First-principles data

We ran r2SCAN+rVV10 on vacancy-compensated Ba-doped Pca2₁ HfO2, Ba on 3.12% of cation sites and vacancies on 1.56% of O sites ((111)-oriented film at -3% biaxial strain, single Hf31BaO63 special quasirandom structure) and found that its cell volume normalized per cation site is 32.20 Å3, its mean polar displacement of the anions from their fluorite sites is 0.313 Å and its average in-plane normal stress, (σ1 + σ2)/2, tension positive is -13.6 GPa. When orthorhombic Pca2₁ ZrO2 (in-plane lattice fixed to the polar phase's (001) plane at 0% biaxial strain, most stable orientation of this phase) is calculated with r2SCAN+rVV10, the cell volume normalized per cation site is 33.90 Å3 and the average in-plane normal stress, (σ1 + σ2)/2, tension positive is 0.0 GPa. We ran r2SCAN+rVV10 on the antipolar Pbca polymorph of Hf0.5Zr0.5O2 co-substituted with lanthanum (6.25% of metal sites) and aluminum (6.25% of metal sites) and compensated by oxygen vacancies (3.12% of oxygen sites) (no applied stress, one SQS realization with cell contents Hf14Zr14La2Al2O62) and found that its cell volume normalized per cation site is 33.54 Å3. We ran r2SCAN+rVV10 on layered hexagonal Al0.75Sc0.25N (layers constrained to be planar) co-doped with 8.33% Zn on the cation sublattice and 8.33% O on the anion sublattice (no applied stress, one SQS realization with cell contents Al32Sc12Zn4N44O4) and found that its cell volume normalized per cation site is 21.45 Å3 and its axial ratio c/a is 1.262. We ran r2SCAN+rVV10 on layered hexagonal (held flat) Al0.67Sc0.33N with Be on 6.25% of the cation sites and compensating vacancies on 2.08% of the N sites (stress-free, one quasi-random Al29Sc16Be3N47 cell) and found that its cell volume normalized per cation site is 21.65 Å3 and its axial ratio c/a is 1.257. When tin-doped HfO2 in the non-polar orthorhombic Pbcn structure, with Sn on 6.25% of cation sites and uncompensated V_O on 1.56% of O sites (no applied stress, one SQS realization with cell contents Hf30Sn2O63) is calculated with r2SCAN+rVV10, the cell volume normalized per cation site is 36.32 Å3. We ran r2SCAN+rVV10 on 12.5% Ce-substituted polar orthorhombic HfO2 (space group Pca21), clustered dopant configuration (stress-free Hf28Ce4O64 supercell, lowest-barrier unconstrained polarization reversal pathway found in 32 f.u.) and found that its V‡ per cation site is 34.18 Å3 and its theoretical energy gap (at the transition state) is 2.49 eV. When vacancy-compensated Ca-doped ZrO2 (monoclinic, P21/c) with 6.25% Ca on cation sites and 3.12% vacancies on O sites (on a (111) polar-phase template at +2% epitaxial strain, in its own energetically favored orientation, one Zr30Ca2O62 quasirandom configuration) is calculated with r2SCAN+rVV10, the cell volume normalized per cation site is 34.37 Å3 and the average in-plane normal stress, (σ1 + σ2)/2, tension positive is -1.6 GPa. We ran r2SCAN+rVV10 on wurtzite-structure Al0.75Sc0.25N with 16.7% of its cation sites occupied by Y (film orientation (0001), biaxial strain +3%, one Al28Sc12Y8N48 SQS, switching path: uniform, via layered hexagonal) and found that its V‡ per cation site is 23.28 Å3, its axial ratio c/a at the transition state is 1.307 and its theoretical energy gap (at the transition state) is 1.71 eV. When layered hexagonal Al0.67Sc0.33N alloyed with Ga (16.7% of the cation sublattice), flat layers imposed (film constrained in plane to the (0001) net of the wurtzite phase, equibiaxial strain -3%, alloy modeled by one Al24Sc16Ga8N48 SQS) is calculated with r2SCAN+rVV10, the cell volume normalized per cation site is 21.03 Å3, the axial ratio c/a is 1.522 and the average in-plane normal stress, (σ1 + σ2)/2, tension positive is -42.3 GPa. When P42/nmc-phase ZrO2 with 6.25% La and 6.25% Gd cation substitution, compensated by vacancies on 3.12% of the O sites (no applied stress, one SQS realization with cell contents Zr28La2Gd2O62) is calculated with r2SCAN+rVV10, the cell volume normalized per cation site is 34.39 Å3. When vacancy-compensated Cd-doped Pca2₁ ZrO2, Cd on 3.12% of cation sites and vacancies on 1.56% of O sites (no applied stress, one SQS realization with cell contents Zr31CdO63) is calculated with r2SCAN+rVV10, the cell volume normalized per cation site is 34.02 Å3 and the mean polar displacement of the anions from their fluorite sites is 0.280 Å.